At the HSE06 (relaxed in HSE06) + transition-state theory with r2SCAN prefactors level, O vacancy in amorphous In–Ga–Zn–O with a cation ratio In:Ga:Zn of 5:1:6 (162-atom model no. 3) (remark: a learned potential made the glass; not checked against measurements; the highest saddle's energy is only estimated; corrected for the glass's own relaxation) shows a diffusion activation energy of the defect (charge state +2, 100–400 °C) of 1.43 eV and a log10 D0 (cm²/s), q = +2, 100–400 °C of -2.8. According to HSE06 + transition-state theory with r2SCAN prefactors, oxygen vacancy (V_O) in low-density amorphous InGaZnO₄ (ρ = 5.53 g/cm³) (168-atom model no. 4) (remark: a learned potential made the glass; not checked against measurements; corrected for the glass's own relaxation) has a diffusion activation energy of the defect (charge state +2, 100–400 °C) of 1.30 eV and a log10 D0 (cm²/s), q = +2, 100–400 °C of -0.8. According to HISS + transition-state theory with r2SCAN prefactors, oxygen vacancy in amorphous In–Zn–O (In:Zn = 2:1) (168-atom model no. 1) (remark: a learned potential made the glass; not checked against measurements) has a diffusion activation energy of the defect (charge state +2, 100–400 °C) of 0.94 eV and a log10 D0 (cm²/s), q = +2, 100–400 °C of -0.4.